Q: What does GGA-PBEsol give for the (001) surface of ScGe (Cmcm) (9.3 Å film)?
A: The calculated band gap E_g is 0.00 eV.